Calculated properties

PBEsol predicts that hexagonal Ag<sub>3</sub>Rh (space group P-6m2) has a formation energy of 0.1 eV/atom.